Relaxed structures from a DFT study of interstitial H in amorphous In-Sn-Zn oxide (In:Sn:Zn = 3:1:2)

They can include metastable forms and reference structures, such as a clean host or a free molecule. Learned potentials proposed many of the starting structures, and made any amorphous part.

A periodic cell (HIn30O85Sn10Zn20, charge +1), relaxed in HSE06:
146
Lattice="12.3148 0 0 0 12.3148 0 0 0 12.3148" pbc="T T T"
O 9.711 3.38 0.015
In 3.522 3.911 0.116
O 11.086 11.602 0.086
In 3.009 10.346 0.199
O 3.604 8.23 0.316
In 7.764 2.542 0.379
Zn 11.471 2.716 0.555
O 2.066 5.269 0.612
O 1.565 11.855 0.614
Zn 1.908 1.505 0.654
O 10.176 8.425 0.676
Zn 6.69 10.975 0.78
O 6.196 1.302 0.939
O 11.868 4.602 1.026
In 9.854 5.348 0.955
O 8.178 6.572 0.953
Zn 2.198 7.151 1.037
O 6.759 9.031 1.03
Sn 6.596 5.326 1.11
O 8.944 0.924 1.27
O 4.984 4.152 1.496
Sn 11.803 8.017 1.632
In 5.114 8.053 1.818
Zn 8.563 8.319 1.78
O 11.644 1.465 1.991
O 7.945 4.076 2.061
In 12.307 11.813 2.109
O 2.111 2.761 2.17
O 2.934 9.927 2.248
In 1.07 4.613 2.473
O 10.66 6.622 2.568
O 11.989 9.791 2.596
O 1.143 7.57 2.682
O 5.793 6.298 2.846
O 6.296 11.371 2.753
In 6.132 1.176 2.996
Sn 9.902 1.264 3.007
O 8.802 9.71 3.004
In 4.337 10.896 3.343
In 4.503 4.612 3.467
O 2.682 5.449 3.568
O 1.379 12.065 3.681
O 10.15 3.058 3.788
O 5.188 8.905 3.776
O 4.232 0.617 3.851
In 2.341 1.615 3.859
In 1.601 9.427 3.871
O 10.832 12.087 3.912
O 8.058 1.347 3.996
O 5.876 3.045 3.967
In 8.158 3.765 4.106
In 7.145 9.935 4.237
In 10.417 10.049 4.24
O 0.155 4.878 4.384
In 10.852 6.208 4.608
Zn 6.003 6.882 4.855
O 7.491 7.983 5.085
O 3.172 10.584 5.059
O 3.378 3.004 5.228
O 0.744 1.933 5.299
O 9.149 5.251 5.266
In 1.82 6.161 5.312
O 10.407 8.119 5.316
O 0.092 10.03 5.281
Zn 11.417 3.128 5.369
O 2.535 8.108 5.37
O 5.141 5.192 5.472
In 0.46 12.123 5.645
O 8.792 10.381 5.674
O 5.726 10.672 5.829
Zn 8.223 1.554 5.941
Zn 4.02 12.23 5.935
Sn 5.328 3.139 5.995
O 7.336 3.358 6.093
Sn 4.152 9.206 6.111
O 0.055 6.703 6.411
Sn 8.79 8.469 6.482
O 9.855 2.567 6.579
In 1.905 3.155 6.669
O 5.153 7.618 6.733
Zn 12.222 8.655 6.69
O 5.088 1.268 6.791
O 2.205 0.015 6.924
H 10.147 10.264 7.026
O 0.02 3.803 7.147
In 8.822 4.492 7.198
O 2.435 5.29 7.227
Zn 7.008 11.218 7.228
O 11.351 12.077 7.248
Zn 4.438 5.732 7.323
O 8.044 0.598 7.586
O 10.435 9.537 7.624
O 8.492 6.93 7.814
O 4.872 3.723 7.888
O 7.624 9.432 7.887
O 3.83 9.979 7.959
In 10.037 1.134 8.093
Sn 12.264 5.525 8.103
O 0.842 9.764 8.187
In 6.528 7.776 8.413
O 10.335 5.143 8.52
Sn 2.27 11.174 8.582
In 4.188 1.758 8.676
O 2.309 2.658 8.65
Sn 11.519 10.838 8.871
O 7.981 3.914 9.034
O 5.536 6.117 9.03
O 11.916 7.264 9.054
O 6.611 11.43 9.279
Zn 7.179 0.986 9.381
Zn 2.591 5.028 9.374
O 0.655 12.204 9.515
O 3.684 12.251 9.493
O 10.858 2.305 9.562
In 9.886 7.024 9.593
In 0.58 2.431 9.71
Zn 8.15 10.297 9.733
O 9.84 11.719 9.666
In 6.029 4.164 9.812
O 0.687 4.652 9.881
O 2.509 6.986 9.853
In 4.87 10.535 9.931
O 5.682 2.01 10.094
In 1.034 8.409 10.176
O 5.683 8.623 10.206
In 9.642 3.859 10.284
O 8.657 8.455 10.461
O 11.65 9.666 10.466
O 2.498 10.004 10.487
O 4.06 4.75 10.625
In 4.33 7.021 10.769
O 8.385 1.513 10.859
O 10.369 5.714 11.178
Zn 0.369 12.126 11.408
Zn 10.101 9.647 11.62
Sn 9.441 0.12 11.737
O 0.438 1.879 11.675
O 6.978 4.235 11.739
Zn 0.231 5.551 11.667
Zn 7.155 8.044 11.688
Zn 4.955 0.97 11.768
O 3.356 1.99 11.85
O 8.278 10.85 11.81
O 4.889 11.248 12.021
O 0.525 7.527 12.223
O 5.706 6.729 12.304

A periodic cell (HIn30O85Sn10Zn20, charge +1), relaxed in r2SCAN:
146
Lattice="12.3148 0 0 0 12.3148 0 0 0 12.3148" pbc="T T T"
O 9.744 3.427 0
O 5.742 6.773 0.007
O 11.061 11.531 0.145
In 3.514 3.835 0.203
In 3.038 10.318 0.21
O 3.627 8.231 0.292
In 7.8 2.572 0.394
Zn 1.867 1.415 0.539
Zn 11.501 2.734 0.514
O 1.539 11.76 0.542
O 2.147 5.296 0.655
O 10.194 8.445 0.652
Zn 6.699 11.025 0.805
O 6.234 1.277 0.935
O 11.907 4.631 0.945
In 9.877 5.394 0.925
O 8.198 6.625 0.976
Zn 2.229 7.16 1.031
Sn 6.623 5.367 1.121
O 6.742 9.076 1.056
O 8.979 0.951 1.296
O 5.044 4.134 1.521
Sn 11.831 8.03 1.617
Zn 8.577 8.363 1.771
In 5.102 8.099 1.882
O 11.704 1.511 1.998
O 2.142 2.762 2.031
O 7.965 4.095 2.062
In 12.301 11.818 2.052
O 3.042 9.854 2.274
In 1.076 4.647 2.435
O 10.69 6.623 2.546
O 12.031 9.798 2.599
O 1.176 7.553 2.685
O 6.357 11.393 2.807
O 5.825 6.337 2.895
In 6.175 1.198 3.001
Sn 9.959 1.319 3.019
O 8.847 9.759 2.969
In 4.39 10.925 3.357
In 4.564 4.65 3.485
O 2.696 5.363 3.623
O 1.418 12.03 3.619
In 2.309 1.638 3.746
O 4.23 0.656 3.821
O 10.178 3.136 3.766
O 5.238 8.945 3.891
In 1.627 9.456 3.876
O 10.898 12.133 3.946
O 8.107 1.369 4.007
O 5.911 3.051 3.991
In 8.167 3.799 4.112
In 10.465 10.062 4.24
In 7.241 9.938 4.302
O 0.166 4.867 4.37
In 10.869 6.199 4.59
Zn 6.11 6.864 4.96
O 3.253 10.66 5.103
O 0.728 1.964 5.185
O 7.585 7.986 5.174
O 3.425 2.853 5.297
Zn 11.438 3.188 5.35
O 9.138 5.29 5.265
In 1.836 6.168 5.324
O 2.583 8.127 5.34
O 10.514 8.123 5.273
O 0.131 10.041 5.299
O 5.159 5.18 5.522
In 0.334 12.171 5.55
O 8.901 10.385 5.663
Zn 3.753 0.113 5.859
Zn 8.316 1.583 5.924
Sn 5.367 3.116 6.024
O 5.919 10.539 6.016
O 7.366 3.362 6.119
Sn 4.209 9.211 6.099
O 0.078 6.668 6.44
Sn 8.96 8.543 6.537
O 9.91 2.573 6.558
In 1.905 3.079 6.673
Zn 12.174 8.61 6.668
O 5.12 1.132 6.821
O 5.157 7.588 6.768
O 2.067 0.139 6.891
O 0.027 3.74 7.148
In 8.84 4.54 7.208
O 2.422 5.246 7.236
H 6.915 9.875 7.154
O 11.246 12.003 7.176
Zn 6.424 11.936 7.263
Zn 4.386 5.716 7.364
O 7.992 0.768 7.634
O 8.467 6.931 7.813
O 7.523 9.456 7.834
O 4.886 3.648 7.914
O 10.443 9.006 7.934
O 3.79 10.021 7.928
In 10.045 1.124 8.101
Sn 0.046 5.468 8.126
O 0.825 9.728 8.137
In 6.557 7.683 8.43
O 10.384 5.205 8.483
Sn 2.19 11.21 8.511
O 2.313 2.686 8.696
Sn 11.375 10.681 8.717
In 4.177 1.781 8.783
O 8 3.913 9.036
O 5.506 6.057 9.041
O 12.092 7.128 9.223
O 6.508 11.522 9.239
O 0.564 12.193 9.427
Zn 7.232 1.066 9.466
Zn 2.592 4.922 9.49
In 9.981 7.194 9.461
O 3.614 12.256 9.465
O 10.834 2.327 9.554
O 9.787 11.673 9.63
In 0.568 2.291 9.719
Zn 8.073 10.417 9.708
O 2.561 6.922 9.836
In 6.06 4.157 9.857
O 0.687 4.548 9.934
In 4.795 10.507 9.909
O 5.702 2.014 10.173
In 1.118 8.418 10.162
O 5.699 8.616 10.18
In 9.691 3.956 10.262
O 8.641 8.563 10.412
O 11.749 9.78 10.498
O 2.533 10.014 10.463
O 4.091 4.686 10.699
In 4.351 6.976 10.8
O 8.431 1.534 10.894
O 10.353 5.83 11.14
Zn 0.318 11.816 11.303
Zn 10.105 9.616 11.548
Zn 0.148 5.632 11.558
O 0.352 1.72 11.669
Zn 7.157 8.131 11.684
Sn 9.46 0.115 11.77
Zn 4.968 0.942 11.8
O 3.347 1.938 11.79
O 7.034 4.275 11.751
O 8.208 10.903 11.793
O 4.899 11.247 12.017
O 0.57 7.549 12.21

A periodic cell (HIn30O85Sn10Zn20, charge +1), relaxed in HSE06:
146
Lattice="12.3148 0 0 0 12.3148 0 0 0 12.3148" pbc="T T T"
O 9.745 3.446 0.005
O 11.047 11.535 0.124
In 3.539 3.868 0.186
In 3.032 10.34 0.225
O 3.673 8.261 0.329
In 7.806 2.569 0.403
Zn 11.514 2.758 0.53
Zn 1.858 1.448 0.562
O 10.221 8.421 0.643
O 1.531 11.787 0.551
O 2.253 5.315 0.783
Zn 6.698 11.029 0.809
O 6.241 1.28 0.941
O 11.948 4.665 0.907
In 9.913 5.408 0.905
O 8.22 6.574 1.03
Zn 2.245 7.19 1.021
O 6.787 9.074 1.019
Sn 6.639 5.346 1.113
O 8.974 0.949 1.286
O 5.051 4.149 1.517
Sn 11.85 8.033 1.623
Zn 8.6 8.351 1.75
In 5.173 8.084 1.845
O 11.666 1.479 1.973
O 2.085 2.756 2.079
O 7.92 4.043 2.074
In 12.313 11.814 2.066
O 2.981 9.932 2.28
In 1.092 4.669 2.451
O 10.717 6.623 2.532
O 12.018 9.8 2.591
O 1.191 7.579 2.686
O 6.351 11.393 2.812
O 5.832 6.328 2.878
In 6.153 1.19 2.998
Sn 9.942 1.292 3.008
O 8.843 9.721 2.987
In 4.396 10.902 3.354
In 4.572 4.665 3.47
O 2.688 5.272 3.735
O 1.388 12.054 3.65
O 4.212 0.634 3.805
In 2.298 1.639 3.773
O 10.169 3.094 3.766
O 5.269 8.942 3.809
In 1.63 9.453 3.881
O 10.875 12.119 3.935
O 8.095 1.359 3.995
O 5.867 3.027 3.991
In 8.167 3.763 4.105
In 10.459 10.054 4.235
In 7.237 9.915 4.3
O 0.136 4.917 4.356
In 10.831 6.204 4.571
Zn 6.104 6.873 4.936
O 3.275 10.64 5.096
O 0.726 1.96 5.22
O 7.584 7.983 5.195
Zn 11.439 3.183 5.335
O 9.143 5.245 5.264
O 2.589 8.128 5.346
O 10.505 8.11 5.281
O 0.125 10.037 5.283
O 3.421 2.773 5.358
In 1.826 6.179 5.362
O 5.186 5.158 5.509
In 0.331 12.164 5.564
O 8.897 10.373 5.651
Zn 3.743 0.123 5.847
Zn 8.319 1.553 5.921
Sn 5.364 3.096 6.012
O 5.91 10.503 6.025
O 7.363 3.329 6.093
Sn 4.183 9.218 6.142
O 0.104 6.691 6.489
Sn 8.96 8.553 6.542
O 9.909 2.55 6.567
In 1.897 3.106 6.682
O 5.148 7.594 6.749
Zn 12.167 8.629 6.667
O 5.132 1.115 6.822
O 2.063 0.075 6.882
O 0.029 3.794 7.113
H 6.906 9.862 7.13
In 8.859 4.464 7.193
O 11.253 11.996 7.191
O 2.455 5.246 7.255
Zn 4.423 5.692 7.336
Zn 6.418 11.918 7.273
O 8.004 0.749 7.642
O 8.469 6.972 7.823
O 7.511 9.46 7.82
O 4.902 3.63 7.899
O 10.453 9.02 7.926
O 3.769 10.005 7.956
In 10.049 1.108 8.108
Sn 0 5.481 8.131
O 0.829 9.728 8.158
In 6.548 7.686 8.397
O 10.354 5.213 8.47
Sn 2.183 11.213 8.525
O 2.291 2.621 8.668
Sn 11.384 10.682 8.731
In 4.174 1.774 8.757
O 7.994 3.916 9.028
O 5.519 6.06 9.031
O 6.499 11.515 9.248
O 12.075 7.1 9.294
In 9.959 7.204 9.445
O 0.561 12.181 9.43
O 3.619 12.254 9.447
Zn 7.228 1.06 9.475
O 10.841 2.359 9.517
Zn 2.591 5.008 9.461
O 9.8 11.676 9.633
In 0.566 2.323 9.722
Zn 8.083 10.426 9.696
In 6.053 4.156 9.846
O 0.699 4.566 9.9
O 2.573 6.973 9.881
In 4.786 10.515 9.922
O 5.686 2.019 10.152
In 1.115 8.444 10.159
O 5.699 8.62 10.153
In 9.663 3.942 10.263
O 8.666 8.583 10.411
O 11.752 9.772 10.491
O 2.535 10.026 10.489
O 4.082 4.711 10.679
In 4.377 6.992 10.8
O 8.446 1.539 10.897
O 10.309 5.823 11.114
Zn 0.315 11.872 11.315
Zn 0.064 5.699 11.477
Zn 7.156 8.162 11.638
Zn 10.128 9.626 11.563
O 0.357 1.748 11.658
O 7.022 4.252 11.745
Sn 9.447 0.112 11.775
Zn 4.966 0.96 11.808
O 3.356 1.969 11.841
O 8.2 10.919 11.786
O 4.886 11.253 12.017
O 0.579 7.552 12.219
O 5.783 6.765 12.3

A periodic cell (HIn30O85Sn10Zn20, charge -1), relaxed in r2SCAN:
146
Lattice="12.3148 0 0 0 12.3148 0 0 0 12.3148" pbc="T T T"
O 0.545 7.514 0
O 11.077 11.563 0.115
In 3.471 3.8 0.174
In 3.005 10.216 0.264
In 7.797 2.526 0.387
Zn 1.874 1.386 0.539
Zn 11.457 2.677 0.478
O 2.013 5.216 0.54
O 3.566 8.07 0.463
O 1.53 11.747 0.542
O 10.136 8.472 0.726
Zn 6.646 10.983 0.848
In 9.825 5.35 0.943
O 8.16 6.63 0.946
O 6.229 1.312 1.04
O 11.823 4.568 0.993
Sn 6.612 5.319 1.113
O 6.693 9.03 1.1
O 9.039 0.956 1.288
Zn 2.176 7.023 1.276
O 4.968 4.188 1.474
Sn 11.774 8.044 1.663
Zn 8.524 8.348 1.816
In 5.084 8.015 1.928
O 11.73 1.507 2.01
O 2.127 2.709 2.047
O 8.09 4.141 2.004
In 12.262 11.802 2.013
O 2.915 9.864 2.307
In 1.035 4.522 2.415
O 10.65 6.606 2.568
O 11.913 9.837 2.633
O 1.049 7.632 2.832
O 6.325 11.402 2.843
O 5.863 6.302 2.9
Sn 9.986 1.366 3.038
O 8.782 9.744 3.028
In 6.195 1.257 3.157
O 2.697 5.652 3.305
In 4.318 10.944 3.277
In 4.461 4.661 3.453
O 4.176 0.685 3.567
O 1.318 11.996 3.645
In 2.317 1.582 3.802
O 10.316 3.175 3.791
O 6.045 3.302 3.833
O 5.15 8.952 3.889
In 1.535 9.556 3.914
O 8.179 1.515 3.966
O 10.839 12.155 4.022
In 8.262 3.841 4.093
In 7.138 9.939 4.296
In 10.368 10.084 4.303
O 0.272 4.877 4.358
In 10.937 6.241 4.608
O 3.436 3.189 4.941
Zn 6.103 6.838 4.976
O 3.247 10.795 5.121
In 1.831 6.243 5.159
O 7.516 8.017 5.2
O 0.828 1.882 5.341
O 9.234 5.324 5.252
O 2.528 8.205 5.319
O 10.404 8.161 5.323
O 0.035 10.019 5.353
Zn 11.419 3.118 5.474
O 5.085 5.267 5.519
In 0.202 12.141 5.566
O 5.987 1.279 5.652
O 8.726 10.444 5.739
Zn 4.575 12.306 5.739
Sn 5.409 3.208 5.866
O 5.776 10.682 5.931
Zn 7.999 1.621 5.999
Sn 4.165 9.246 6.049
O 7.379 3.591 6.088
O 0.045 6.666 6.381
O 9.812 2.521 6.553
In 2.095 3.196 6.624
Sn 8.854 8.56 6.614
Zn 12.08 8.584 6.742
H 2.569 0.656 6.844
O 3.375 1.218 6.784
O 5.112 7.643 6.755
O 0.109 3.718 7.134
O 2.426 5.315 7.075
In 8.784 4.658 7.206
O 11.123 11.919 7.199
Zn 4.328 5.794 7.337
Zn 7.135 11.196 7.264
O 7.943 0.625 7.692
O 4.854 3.401 7.805
O 8.398 6.876 7.825
O 3.66 9.93 7.893
O 10.393 8.974 7.974
O 7.586 9.425 7.99
In 9.949 1.089 8.082
Sn 0.037 5.463 8.088
Sn 2.033 11.245 8.063
O 0.749 9.626 8.236
In 6.468 7.733 8.434
O 10.381 5.193 8.46
O 2.238 2.844 8.766
Sn 11.321 10.652 8.803
In 3.978 1.74 8.948
O 7.973 3.936 9.029
O 5.462 6.006 8.961
O 12.074 7.119 9.174
O 6.407 11.382 9.324
O 3.364 12.15 9.387
O 0.427 12.184 9.41
Zn 7.087 0.89 9.466
O 10.736 2.285 9.548
In 9.961 7.181 9.472
Zn 2.496 4.842 9.6
In 0.46 2.293 9.668
O 9.712 11.597 9.701
In 6.029 4.099 9.805
O 0.563 4.547 9.949
O 2.503 6.822 9.858
Zn 7.953 10.276 9.856
In 4.595 10.462 9.866
O 5.63 1.955 10.172
In 9.665 3.971 10.235
In 1.091 8.381 10.184
O 5.593 8.577 10.204
O 8.622 8.465 10.52
O 11.695 9.692 10.551
O 2.594 9.789 10.617
O 4.086 4.634 10.678
In 4.286 6.953 10.83
O 8.301 1.432 10.896
O 10.327 5.821 11.156
Zn 0.355 11.852 11.283
O 0.382 1.754 11.648
Zn 0.165 5.592 11.642
Zn 10.06 9.581 11.583
O 6.995 4.217 11.739
Zn 7.147 8.02 11.742
Sn 9.424 0.072 11.751
O 3.351 1.892 11.757
Zn 4.985 0.908 11.923
O 8.196 10.84 11.894
O 4.845 11.224 12.091
O 9.728 3.373 12.244
O 5.731 6.71 12.285

A periodic cell (HIn30O85Sn10Zn20, charge -1), relaxed in HSE06:
146
Lattice="12.3148 0 0 0 12.3148 0 0 0 12.3148" pbc="T T T"
O 11.066 11.566 0.107
In 3.494 3.841 0.155
In 3.007 10.243 0.27
In 7.806 2.525 0.392
Zn 11.451 2.683 0.501
O 3.601 8.1 0.485
O 1.526 11.773 0.544
Zn 1.861 1.423 0.568
O 2.027 5.216 0.566
O 10.149 8.479 0.728
Zn 6.632 10.955 0.843
In 9.833 5.35 0.932
O 8.165 6.607 0.933
O 11.828 4.578 0.999
O 6.228 1.342 1.054
Sn 6.616 5.307 1.11
O 6.721 9.007 1.084
Zn 2.17 7.054 1.212
O 9.033 0.954 1.285
O 4.956 4.219 1.483
Sn 11.779 8.046 1.661
Zn 8.544 8.34 1.813
In 5.121 8.003 1.91
O 11.691 1.465 1.997
O 8.087 4.141 2.01
In 12.279 11.791 2.019
O 2.08 2.707 2.106
O 2.881 9.928 2.304
In 1.049 4.548 2.425
O 10.65 6.621 2.56
O 11.909 9.835 2.628
O 1.068 7.648 2.79
O 6.314 11.392 2.843
O 5.874 6.297 2.885
Sn 9.97 1.331 3.041
O 8.775 9.72 3.053
In 6.187 1.248 3.156
In 4.322 10.922 3.287
O 2.697 5.623 3.368
In 4.468 4.664 3.463
O 4.181 0.663 3.611
O 1.3 12.019 3.663
In 2.322 1.578 3.832
O 10.308 3.125 3.8
O 6.031 3.285 3.833
O 5.162 8.94 3.851
In 1.538 9.538 3.911
O 8.166 1.504 3.958
O 10.822 12.142 4.035
In 8.271 3.815 4.089
O 0.252 4.925 4.34
In 7.133 9.927 4.304
In 10.364 10.078 4.304
In 10.924 6.252 4.6
O 3.444 3.179 4.97
Zn 6.09 6.86 4.952
O 3.239 10.764 5.107
O 9.257 5.288 5.247
In 1.824 6.233 5.188
O 7.512 8.022 5.223
O 2.527 8.192 5.315
O 10.396 8.158 5.325
O 0.035 10.013 5.336
O 0.837 1.871 5.373
Zn 11.405 3.099 5.486
O 5.109 5.26 5.51
In 0.205 12.129 5.572
O 5.997 1.285 5.676
O 8.722 10.434 5.737
Zn 4.581 12.308 5.723
Sn 5.414 3.202 5.859
O 5.758 10.667 5.924
Zn 7.996 1.621 6.013
O 7.382 3.596 6.074
Sn 4.138 9.248 6.069
O 0.051 6.673 6.396
O 9.803 2.512 6.574
In 2.094 3.199 6.632
Sn 8.858 8.568 6.617
O 5.103 7.655 6.746
Zn 12.079 8.595 6.745
H 2.572 0.664 6.821
O 3.387 1.201 6.782
O 0.118 3.753 7.11
O 2.442 5.309 7.092
In 8.779 4.654 7.202
O 11.133 11.918 7.214
Zn 4.356 5.779 7.316
Zn 7.125 11.187 7.265
O 7.957 0.611 7.707
O 4.859 3.398 7.79
O 8.406 6.887 7.819
O 3.637 9.935 7.894
O 10.398 8.986 7.969
O 7.588 9.418 7.988
In 9.955 1.077 8.086
Sn 0.012 5.47 8.084
Sn 2.018 11.261 8.055
O 0.752 9.638 8.245
In 6.468 7.732 8.41
O 10.37 5.198 8.452
O 2.231 2.816 8.755
Sn 11.327 10.655 8.813
In 3.981 1.731 8.912
O 5.479 6.005 8.95
O 7.973 3.966 9.037
O 12.072 7.113 9.182
O 6.393 11.368 9.323
O 3.361 12.149 9.369
O 0.422 12.186 9.414
Zn 7.084 0.873 9.479
O 10.747 2.307 9.518
In 9.964 7.181 9.46
Zn 2.504 4.875 9.566
In 0.462 2.312 9.675
O 9.722 11.588 9.716
In 6.027 4.096 9.803
O 0.578 4.56 9.922
O 2.511 6.847 9.892
Zn 7.949 10.265 9.854
In 4.58 10.46 9.858
O 5.613 1.955 10.146
In 9.666 3.969 10.227
In 1.095 8.397 10.169
O 5.591 8.576 10.171
O 8.64 8.454 10.513
O 11.7 9.68 10.538
O 2.608 9.781 10.641
O 4.087 4.647 10.656
In 4.309 6.972 10.814
O 8.304 1.417 10.911
O 10.325 5.81 11.141
Zn 0.343 11.905 11.294
O 0.382 1.781 11.646
Zn 0.147 5.6 11.629
Zn 10.075 9.579 11.578
Zn 7.179 7.982 11.74
Sn 9.409 0.056 11.764
O 3.358 1.925 11.82
O 6.965 4.191 11.751
Zn 4.982 0.925 11.936
O 8.189 10.834 11.89
O 4.84 11.234 12.093
O 9.723 3.384 12.236
O 5.739 6.693 12.269
O 0.531 7.516 12.307

A periodic cell (HIn30O85Sn10Zn20, charge -1), relaxed in r2SCAN:
146
Lattice="12.3148 0 0 0 12.3148 0 0 0 12.3148" pbc="T T T"
O 5.739 6.769 0.013
O 11.088 11.548 0.108
In 3.54 3.834 0.155
In 3.056 10.33 0.174
O 3.626 8.237 0.276
In 7.789 2.553 0.373
Zn 11.482 2.714 0.471
O 1.566 11.78 0.547
Zn 1.897 1.436 0.595
O 2.16 5.267 0.634
O 10.158 8.471 0.679
Zn 6.698 10.992 0.792
O 11.908 4.621 0.878
In 9.89 5.389 0.899
Zn 2.211 7.142 0.931
O 6.197 1.336 0.966
O 8.204 6.604 0.988
Sn 6.624 5.356 1.114
O 6.73 9.049 1.061
O 8.96 0.916 1.271
O 5.029 4.161 1.506
Sn 11.814 8.027 1.585
Zn 8.553 8.348 1.789
In 5.069 8.095 1.873
O 11.668 1.495 1.956
In 12.309 11.809 2.05
O 2.139 2.745 2.084
O 7.924 4.064 2.065
O 3.012 9.844 2.237
In 1.073 4.64 2.387
O 10.674 6.633 2.524
O 1.176 7.535 2.601
O 12.007 9.783 2.583
O 6.264 11.389 2.752
O 5.827 6.346 2.888
In 6.14 1.201 3.023
Sn 9.927 1.304 2.993
O 8.765 9.774 2.971
In 4.287 10.947 3.369
In 4.536 4.687 3.458
O 2.664 5.358 3.611
O 1.441 12.041 3.575
O 10.147 3.122 3.722
In 2.331 1.651 3.832
O 4.235 0.655 3.898
O 5.158 8.941 3.868
In 1.616 9.322 3.851
O 10.867 12.101 3.895
O 8.07 1.389 4.019
O 5.805 3.06 4.006
In 8.145 3.789 4.111
O 0.104 4.889 4.236
In 10.386 10.075 4.223
In 7.125 9.96 4.263
In 10.859 6.254 4.585
Zn 6.076 6.859 4.978
O 0.587 1.835 5.125
O 3.108 10.591 5.085
O 9.12 5.314 5.21
O 7.5 8.043 5.178
O 10.378 8.182 5.231
O 0.102 9.98 5.24
Zn 11.442 3.247 5.265
O 2.573 8 5.31
O 3.244 2.91 5.423
In 1.813 5.974 5.392
O 5.065 5.228 5.512
In 0.369 12.061 5.509
O 8.737 10.478 5.658
O 5.693 10.752 5.842
Zn 8.241 1.634 5.978
Sn 5.26 3.168 6.035
Zn 4.078 12.227 5.971
O 7.312 3.413 6.101
Sn 4.139 9.17 6.053
O 0.007 6.709 6.316
O 9.91 2.639 6.538
Sn 8.873 8.608 6.551
Zn 12.151 8.611 6.653
O 5.131 1.277 6.849
In 1.704 2.5 6.829
O 0.245 3.991 6.782
O 5.156 7.627 6.784
O 2.156 0.16 6.871
O 11.247 11.892 7.134
In 8.832 4.606 7.174
Zn 7.067 11.283 7.185
O 2.372 5.557 7.443
Zn 4.361 5.792 7.422
O 8.13 0.644 7.599
O 8.462 6.91 7.768
H 0.174 1.742 7.922
O 4.91 3.783 7.934
O 10.452 8.991 7.879
O 7.614 9.497 7.914
O 3.784 10.024 7.891
In 10.2 1.162 8.021
Sn 0.145 5.501 8.04
O 0.841 9.707 8.103
O 10.456 5.171 8.416
In 6.572 7.791 8.431
Sn 2.199 11.19 8.518
In 4.242 1.798 8.747
Sn 11.38 10.636 8.737
O 2.425 2.788 8.806
O 8.007 3.964 9.004
O 5.553 6.148 9.076
O 12.119 7.133 9.137
O 6.576 11.495 9.239
Zn 7.245 1.027 9.342
Zn 2.623 4.852 9.438
In 10.01 7.181 9.386
O 3.616 12.271 9.45
O 0.555 12.051 9.459
In 0.518 2.311 9.681
O 10.714 2.257 9.694
Zn 8.101 10.339 9.741
O 9.809 11.63 9.658
In 6.077 4.191 9.825
O 0.651 4.528 9.872
In 4.838 10.556 9.862
O 2.505 6.866 10.009
O 5.751 2.018 10.139
In 9.684 3.98 10.232
In 1.114 8.405 10.15
O 5.685 8.661 10.21
O 8.642 8.462 10.434
O 2.545 10.001 10.441
O 11.678 9.628 10.46
O 4.13 4.699 10.682
In 4.365 6.99 10.785
O 8.321 1.457 10.909
O 10.349 5.837 11.102
Zn 0.344 11.935 11.333
Zn 0.141 5.614 11.481
Zn 10.07 9.579 11.533
Sn 9.462 0.094 11.713
O 0.418 1.751 11.652
O 7.041 4.279 11.737
Zn 7.158 8.097 11.689
Zn 5.025 0.952 11.767
O 3.389 1.915 11.842
O 8.246 10.842 11.821
O 4.921 11.258 11.995
O 0.523 7.518 12.18
O 9.722 3.426 12.301
